Simulation summary

The reaction MoOF4 → MoOF3* + F* at a full inhibitor layer of (dimethylamino)trimethylsilane (bound by SiMe3(NMe2) + H* → SiC3H9* + C2H7N; 2.8 per nm²) on amorphous SiO2 with 4.1×10¹⁴ OH/cm² (1.45 nm² supercell) was studied in r2SCAN+rVV10 (remark: an unconfirmed saddle; one patch of a glass that a learned potential made; the slab has a lower form), where its q_Bader of the reacting Si atom at the transition state equals 3.34 e, its q_Bader of the reacting O atom at the transition state equals -1.37 e, its q_Bader of the reacting Mo atom at the transition state equals 3.01 e and its q_Bader of the reacting F atom at the transition state equals -0.71 e.
An O atom (bonded to 2 Si at 1.60 to 1.61 Å with an angle of 166°; 2.5 Å from the defect's centre; 0.4 Å into the amorphous SiO2 from the interface) at interstitial O (charge 0; 0.3 Å into the Si0.75Ge0.25 from the interface) in a stack of SiO2 on Si0.75Ge0.25(110) biaxially strained to the Si lattice constant was studied in HSE06 ΔSCF (remark: atoms' shifts narrowly missed their lab check; one small model of the interface), where its O 1s core-level shift (CLS) referenced to the same atom in the defect-free cell equals 0.16 eV.
one Al atom on free-standing monolayer h-BN with a four-atom hole (one N and its three neighbours) (where it lands) was studied in r2SCAN+rVV10 (remark: this method missed its lab check), where its distance from the sheet's mid-plane equals 0.02 Å.
Within r²SCAN, Sn-doped Σ7 (321)[-111] symmetric tilt grain boundary in fcc Au (preferred segregation site, areal solute density 1/0.95 nm⁻²) is found to have a d_min(Sn-Au) at the Sn solute of 2.71 Å, a QTAIM charge of the Sn solute of 0.95 e and a volume of the Voronoi polyhedron around the Sn solute of 19.5 Å³.